Simulation summary

At the r2SCAN+rVV10//rev-vdW-DF2 level, the reaction SiH3CH3* → SiH2CH3* + H* on Ni/Si-terminated NiSi(111) precovered with 1.9 dmap per nm² (1.54 nm² cell, dmap: 1-dimethylamino-2-propoxide) (remark: the same calculation in rev-vdW-DF2 missed its lab check on clean surfaces' barriers; the layer rearranges into a lower form than its reference; the layer has a lower arrangement that the search missed; the saddle has no imaginary mode on a rigid slab; the barrier may be too low, as DFT didn't follow the whole path; the top lies below the separated reactants or products) shows a reverse activation barrier from the separately adsorbed products of 1.32 eV.
At the RPBE//rev-vdW-DF2 level, SiH3CH3* → SiH2CH3* + H* on NbSi2(10-12), Si-terminated, 3.9 N(CH3)2 nm⁻² precoverage (simulation cell of 1.53 nm² in the surface plane) (remark: the surface itself rearranges; the layer rearranges into a higher form than its reference, and a lower one may exist) shows a reverse activation barrier from the separately adsorbed products of 0.85 eV.
According to RPBE//rev-vdW-DF2, the reaction Si2H6* → SiH3SiH2* + H* on Si-terminated PtSi(011) (axes b < a < c) precovered with 3.8 CH2CHCH2 per nm² (simulation cell of 1.58 nm² in the surface plane) (remark: the saddle has no imaginary mode on a rigid slab; the barrier may be too low, as DFT didn't follow the whole path) has a reverse activation barrier from the separately adsorbed products of 1.83 eV and an energy of the transition state relative to the gas-phase reactant of 1.43 eV.
At the r2SCAN+rVV10//rev-vdW-DF2 level, O2 dissociation (O2* → 2 O*) on Ru(0001) with 2.9 preadsorbed PF3 per nm² (simulation cell of 1.02 nm² in the surface plane) (remark: the same calculation in rev-vdW-DF2 missed its lab check on clean surfaces' barriers; the saddle is mainly another motion than the bond's breaking) shows a reverse activation barrier from the separately adsorbed products of 4.27 eV.
At the RPBE//rev-vdW-DF2 level, the reaction AlH(CH3)2* → Al(CH3)2* + H* on Al-terminated Al3Ti(110) precovered with 3.6 N(CH3)2 per nm² (1.4 nm² cell) (remark: the layer rearranges into a higher form than its reference, and a lower one may exist; an adsorbed state may be short-lived; only an estimate, as no saddle converged) shows a reverse activation barrier from the separately adsorbed products of 0.10 eV.
According to RPBE//rev-vdW-DF2, the decomposition of surface-bound N2O to surface-bound NO and N on Ir(111) with 7.8 coadsorbed Cl atoms per nm² (simulation cell of 1.03 nm² in the surface plane) (remark: the layer rearranges into a higher form than its reference, and a lower one may exist; the search may have missed a lower arrangement of the layer; an earlier saddle may be higher) has a reverse activation barrier from the separately adsorbed products of 1.15 eV.
At the rev-vdW-DF2 level, dissociation of adsorbed CHC into C2* and H* on the Ru/Si-terminated (110) surface of CsCl-type RuSi at an extra Si precoverage of 14.4 nm⁻² (simulation cell of 0.97 nm² in the surface plane) (remark: this method missed its lab check on clean surfaces' barriers; the surface itself rearranges; the barrier may be too high, as the path starts above the reactants' lowest state) shows a reverse activation barrier from the separately adsorbed products of 1.32 eV.
According to RPBE//rev-vdW-DF2, SiCl4* → SiCl3* + Cl* on C-precovered, Si-terminated Mo3Si(110) (8.9 C/nm²) (simulation cell of 1.35 nm² in the surface plane) (remark: the surface itself rearranges; an adsorbed state may be short-lived; may include a further rebuilding of the surface; a lower path may have been missed) has a reverse activation barrier from the separately adsorbed products of 1.96 eV.
According to optB88-vdW//rev-vdW-DF2, the reaction Si3H8* → SiH3SiH2* + SiH3* on Si-terminated tetragonal MoSi2(112) precovered with 3.6 (Cp) per nm² (simulation cell of 1.65 nm² in the surface plane) (remark: the same calculation in rev-vdW-DF2 missed its lab check on clean surfaces' barriers; the layer rearranges into a higher form than its reference, and a lower one may exist; the barrier may be too high, as the path starts above the reactants' lowest state; the search may have missed a lower arrangement of the layer) has a reverse activation barrier from the separately adsorbed products of 1.49 eV.
According to r2SCAN+rVV10//rev-vdW-DF2, N2O* → NO* + N* on Mo(110) precovered with 1.7 C6H6/nm² (simulation cell of 1.75 nm² in the surface plane) (remark: the same calculation in rev-vdW-DF2 missed its lab check on clean surfaces' barriers; the barrier may be too high, as the path starts above the reactants' lowest state; the layer rearranges into a higher form than its reference, and a lower one may exist; a lower path, on which other bonds change too, may exist) has a reverse activation barrier from the separately adsorbed products of 3.19 eV and an energy of the transition state relative to the gas-phase reactant of -2.41 eV.
According to optB88-vdW//rev-vdW-DF2, Si3H8* → SiH3SiH2SiH2* + H* on Si-terminated tetragonal WSi2(112) with 14.5 preadsorbed Si atoms/nm² (simulation cell of 1.24 nm² in the surface plane) (remark: the same calculation in rev-vdW-DF2 missed its lab check on clean surfaces' barriers; the surface itself rearranges; an adsorbed state may be short-lived; the barrier may be far too high, as the path may not begin at the reactant's lowest pose; the search may have missed a lower arrangement of the layer) has a reverse activation barrier from the separately adsorbed products of 2.01 eV.